Computed values

Task: estimate the r²SCAN result for a hafnium interstitial (Hf_i) in m-ZrO2 (in the lowest form on its migration path) (remark: a rival form or path lies close; not checked against measurements).
Answer: lowest of the three principal elastic dipole components, charge +4, Fermi level pinned to the VBM (positive = lattice dilation) 13.0 eV, intermediate principal value of the elastic dipole tensor (positive = expansive) for charge state +4, Fermi level at the VBM 27.4 eV and P_1 in the +4 charge state for E_F = E_v (elastic dipole principal values ordered P_1 ≥ P_2 ≥ P_3, positive for dilatation of the crystal) 31.5 eV

Q: What does r²SCAN give for the Σ59 (553)[1-10] symmetric tilt grain boundary in rock-salt ZrN (remark: not checked against measurements)?
A: The W_sep referenced to bulk-cut surfaces after relaxation is 3.03 J m-2 and the work of cohesion of the perfect crystal across the grain-boundary planes is 5.22 J m-2.

Q: What does rev-vdW-DF2 give for the reaction HF* → F* + H* on Mo/N-terminated β-Mo2N(001) (remark: this method missed its lab check)?
A: The E_a from the adsorbed reactant is 0.06 eV and the transition-state energy relative to the gas-phase reactant is -0.43 eV.

Task: estimate the LAK on r2SCAN geometries result for an O atom (bonded to 1 In and 2 Ga at 1.84 to 2.19 Å) in InGaZnO4 (amorphous, quench rate = 3 K/ps) (defect-free, quenched sample 2) (remark: such values missed their lab check; a learned potential made the glass).
Answer: C_Q(¹⁷O) 5.00 MHz

Task: estimate the r²SCAN result for polar o-HfO2 with 3.12% of the cations replaced by Sn (stress-free, one quasi-random Hf31SnO64 cell) (remark: not checked against measurements).
Answer: Hill-averaged bulk modulus 214 GPa and arithmetic mean of the Voigt and Reuss shear moduli 116 GPa

Task: estimate the scalar-relativistic r2SCAN result for the Kr + Sr system (two neutral atoms in free space) (lowest electronic state found, spin-unrestricted).
Answer: N_α − N_β at R = 1.3 Å 4, N_α − N_β at R = 1.4 Å 0.00, N_α − N_β at R = 1.5 Å 0.00, N_α − N_β at R = 1.6 Å 0.00, N_α − N_β at R = 1.8 Å 0.00 and N_α − N_β at R = 2 Å 0.00

Q: What does HSE06 at r2SCAN's lattice give for a pair made of a substitutional aluminum impurity at the silicon site and a hydrogen interstitial (Al_Si–H_i) in sinoite (Si2N2O) (charge 0, C1 symmetry, local vibrational mode: the highest of 2, mainly a stretch of N-H)?
A: The ω_harm is 3356 cm^-1.

Task: estimate the DLPNO-CCSD(T)/CBS//B3LYP-D4 plus ωB97M-V/SMD solvation result for the transformation of CH3C(O)OOH plus GeH2(OH)(SiH3) into CH3COOH plus GeH(OH)2(SiH3) under aqueous conditions (undissociated molecules at 1 mol/L in pure water, no explicit solvent) (remark: checked against only a few measurements).
Answer: change in Gibbs energy on reaction at 25 °C -386.1 kJ mol⁻¹

Task: estimate the BEEF-vdW on rescaled rev-vdW-DF2 geometries result for Pt-doped Al(111) (one substitutional Pt in the topmost layer) (remark: the same calculation in rev-vdW-DF2 missed its lab check on pure metals).
Answer: substitutional energy of Pt at the Al site (μ_Pt and μ_Al from the pure solids) -1.81 eV

Task: estimate the HSE06 on r2SCAN+rVV10 geometries result for monoclinic Hf0.5Zr0.5O2 of space group P21/c doped with Al (6.25% of cation sites) and Ge (3.12% of cation sites), compensated by vacancies on 1.56% of O sites (stress-free, one quasi-random Zr15Hf14Al2GeO63 cell) (remark: not checked against measurements).
Answer: ΔE relative to the polar Pca2_1 phase -50.9 meV per formula unit

Q: What does HSE06 on r2SCAN geometries give for an extra Mg atom in porous OSG (SiCOH) with CH3:Si = 2:3 (charge 0, mean over cells' lowest sites) (remark: not checked against measurements; the glass is a bond-switching model)?
A: The solution energy referenced to the isolated Mg atom is -0.41 eV.

Task: estimate the r2SCAN+rVV10//rev-vdW-DF2 result for SiCl3F* on Si-terminated t-MoSi2(112) (remark: the same calculation in rev-vdW-DF2 missed its lab check).
Answer: adsorption energy (negative values indicate binding) -0.40 eV and formation energy relative to HF(g), SiH4(g), HCl(g) and H2(g) -4.27 eV

Task: estimate the optB88-vdW//r2SCAN+rVV10 result for the reaction WF6 → WF5* + F* on amorphous Al2O3 with 7.2×10¹⁴ OH/cm² (1.11 nm² cell) (remark: not checked against measurements; one patch of a glass that a learned potential made; other bonds change too; the slab has a lower form).
Answer: reaction energy from the separated reactants to the adsorbed products -1.47 eV

Q: What does CCSD(T)//ωB97X-D3(BJ) give for the gas-phase dissociative ionization e⁻ + SnH2(vinyl) → SnH(vinyl)⁺ (rearranged) + H + 2 e⁻ (remark: not checked against measurements)?
A: The thermodynamic threshold (T = 0 K) is 8.59 eV.

Task: estimate the binary-encounter-Bethe (BEB) theory on Hartree-Fock orbitals with an ωB97M-V threshold result for gaseous OsBr3 (name: osmium tribromide) (remark: not checked against measurements; Hartree-Fock's electronic state may differ from DFT's).
Answer: total electron-impact ionization cross section Q_ion(70 eV) 15.8 Å², total electron-impact ionization cross section Q_ion(100 eV) 15.1 Å², total electron-impact ionization cross section Q_ion(200 eV) 11.6 Å², total electron-impact ionization cross section Q_ion(500 eV) 6.66 Å² and total electron-impact ionization cross section Q_ion(1000 eV) 4.00 Å²

Task: estimate the r2SCAN-D4//ωB97X-D3(BJ) result for gas-phase dissociative attachment (e + MoO2(OH) → OH⁻ + MoO2) (remark: not checked against measurements).
Answer: thermodynamic threshold (T = 0 K) 3.25 eV

Q: What does TASK give for HfO2/Si(001) interface with a nearby oxygen vacancy (3.2 Å into the amorphous HfO2 from interface 2, the lower (001) face of Si against HfO2, at a site bonded to 3 Hf) (remark: one site in one model; one charge is only metastable; the same calculation in HSE06 missed its lab check)?
A: The ε(+1/0) − E_VBM, Si is 1.05 eV.

Task: estimate the ωB97M-V/C-PCM//B3LYP-D4 result for the aqueous cleavage of the Si-O bond of Si(OH)3-OZr(OH)3 (a cluster model of a silicate of Zr) by HF2⁻ (3 further explicit waters, etchant at 1 mol/L, associative path) (remark: this method missed its lab check; the metal has fewer neighbors than in many solids, so may react far more easily than its film; the metal may hold too few waters; forms with a further bridge, which can be much lower, were left out).
Answer: Gibbs free energy barrier at 25 °C (largest rise from the reactants or any preceding minimum) 43.6 kJ mol⁻¹ and log10 of the per-bond transition state theory rate in s⁻¹ at 25 °C in 1 M etchant 5.2

Task: estimate the transition-state theory on r2SCAN+rVV10 result for HfCl4 adsorbed on a full inhibitor layer of benzenethiol (bound by PhSH → C6H5* + S* + ½ H2; 1.9 per nm²) on bare Ru(0001) (1.57 nm² cell, gas at 10 Pa) (remark: not checked against measurements; the inhibitors move aside, over an unknown barrier; with estimated vibrations).
Answer: log10 of the equilibrium fractional coverage by the intact molecule at 250 °C, ignoring reactions -6.6

Task: estimate the r2SCAN on r2SCAN+rVV10 geometries result for a surface O atom (bonded to Hf, and to Hf of the adsorbate; accepting an H bond from O; level with the adsorbate-free surface's top heavy atom) beside the adsorbed product of the step O-H* + Hf(MeCp)2Me(OMe) → O-Hf(MeCp)Me(OMe)* + MeCpH on hydroxylated monoclinic HfO2(-111) surface (2.3 terminal OH/nm², 2.3 bridging OH/nm²) (coverage 0.76 per nm²) (remark: the product may have lower forms).
Answer: ground-state Bader charge of O -1.24 e and q_Bader(O) with the core hole (hole charge included) -0.75 e

Task: estimate the r2SCAN ΔSCF result for the O atom (of those within 4 Å) whose 1s level changes most at an O vacancy (charge +2) in non-crystalline In2O3 (remark: not checked against measurements; a learned potential made the glass; some sites aren't minima in HSE06; some sites include a lasting rearrangement of the glass).
Answer: site-to-site variation (1σ) in the O 1s core-level shift across 16 sites 0.42 eV

Task: estimate the RPBE//r2SCAN+rVV10 result for the etch step (*Si)2(*SiCl)GeCl + H(g) → (*Si)2GeHCl + *SiCl• (H• breaking the Ge-Si dimer bond, from the Ge side) on Si0.5Ge0.5(100)-(2×1), with one Cl on each dimer atom (at a site where one Ge atom starts bonded to Cl at 2.16, Si at 2.40, Si at 2.41, Si at 2.46 Å, 1.22 nm² cell) (remark: not checked against measurements; one random arrangement of the alloy; other bonds change too).
Answer: E(product) − E(separated reactants) -1.05 eV

Q: What does PBEsol on r2SCAN geometries give for Cu_i in amorphous Ru50Ti50 (relaxed from the largest voids, mean over sites) (remark: the same calculation in r2SCAN missed its lab check; a learned potential made the glass; some hops don't start from their lowest state; the glass settled further at some sites; single hops understate the barrier to diffusion)?
A: The migration barrier of the lowest-energy single hop, relative to its starting site is 0.97 eV.

Task: estimate the rev-vdW-DF2 result for CH2CH* → CH2* + CH* over the Si-terminated (011) facet of RhSi (MnP-type structure, b < a < c) (remark: not checked against measurements).
Answer: energy change of the surface reaction, each species adsorbed on its own 0.91 eV